Simulation summary

When F-43m SiC(110) on Fm-3m CrN(100) is calculated with r2SCAN+rVV10 with HSE06 band edges, the barrier height for holes going from SiC to CrN is 0.232 eV and the barrier height for electrons going from CrN to SiC is 0.837 eV.